ScLu2YO6 [R3] was studied in HSE06 hybrid DFT, where its computed band-gap energy equals 5.87 eV.